Computed values

crystal	space group	method	interband ε2 (0.5 eV)	interband ε2 (0.75 eV)	interband ε2 (1 eV)	interband ε2 (1.25 eV)	interband ε2 (1.5 eV)	interband ε2 (2 eV)
orthorhombic Sr$_{4}$Zn$_{3}$Si	Pmm2	r2SCAN meta-GGA	62	33	19	21	16	8.2
SrAu3Bi3	P63/m	r2SCAN+rVV10	71	55	41	29	25	28